DFT results

Pt2W(010) surface (space group Immm), 9.9 Å film; SevenNet-l3i5 (machine-learned potential); surface energy per unit area: 2.27 J/m2